Computed values

Ge3SiO8 (space group Cmmm) (+1.5% biaxial strain in the (100) plane) was studied in rigid-ion Morse (force field), where its volume equals 9.3 Å³ per atom.
Within PET-MAD-S 1.6 (machine-learned potential), trigonal Zn₆SSe₅ (space group P3m1) is found to have a formation energy of -0.89 eV per atom.
Within r²SCAN+rVV10, trigonal Ga₃B₃N₅As (space group P3m1) is found to have a lattice constant a of 2.807 Å, a lattice constant c of 17.67 Å, a density of 5.325 g/cm³, a mean distance to the nearest neighbour of 1.719 Å, a shortest distance from As to its first shell of neighbours of 2.441 Å and a longest distance from As to its first shell of neighbours of 2.441 Å.
Within DFT (PBEsol), rhombohedral MgTiNi₂Bi₂ (space group R3m) ((0001) in-plane biaxial strain of +2%) is found to have a strain normal to the (0001) plane of -1.408 %.